At the MACE-MPA-0+D3(BJ) (machine-learned potential) level, tetragonal AsTaO₄ (I4₁/a, No. 88) (remark: without LO-TO splitting) shows a highest zone-center phonon of 669 cm⁻¹.

At the PET-OMat-S (machine-learned potential) level, trigonal Be₃Hg₂ZnS₆ (P3m1, No. 156) (biaxially strained by -1.2% in the (0001) plane) (remark: without LO-TO splitting) shows a highest zone-center phonon of 621 cm⁻¹.

At the HSE level, tetragonal Ti₂VCu (P4₂/mmc, No. 131) (same cell size and shape as Ti₂VAu) (remark: without LO-TO splitting) shows a highest zone-center phonon of 337 cm⁻¹.

According to r2SCAN+D3(BJ), HfPt2S2Se4 (Cm) (remark: without LO-TO splitting) has a highest zone-center phonon of 338 cm⁻¹.

According to PET-OMat-S (machine-learned potential), CaYZn4 (F-43m) (remark: without LO-TO splitting) has a highest zone-center phonon of 190 cm⁻¹.

At the EAM (force field) level, monoclinic AuAg₂ (C2/m, No. 12) (biaxially strained by -0.75% in the (001) plane) (remark: without LO-TO splitting) shows a highest zone-center phonon of 170 cm⁻¹.

According to MACE-MPA-0 (machine-learned potential), rhombohedral SiGe₉ (R3m, No. 160) (remark: without LO-TO splitting) has a highest zone-center phonon of 345 cm⁻¹.

According to GGA-PBEsol, FeInF6 (R-3) (remark: not the ground state; without LO-TO splitting) has a highest zone-center phonon of 594 cm⁻¹.